crystal; case; theory; remark; Cl 2p3/2 core ionization energy (relative to the vacuum level of the surface with no adsorbate, calibrated using one experimental peak) [eV]
α-cristobalite SiO2(101) with 4.9 single silanols per nm²; "Cl atom (in Cl2H2O2W; bonded to W) of the adsorbed product of the step O-WCl3(OH)* + H2O → O-WCl2(OH)2* + HCl (earlier: WCl5 binds at O-H and loses Cl as HCl, then H2O replaces the grafted group's Cl with OH, releasing HCl), coverage 0.61 per nm²"; r2SCAN ΔSCF on r2SCAN+rVV10 geometries; "its lab check passed, but had no case like this; the product may have lower forms"; 204.83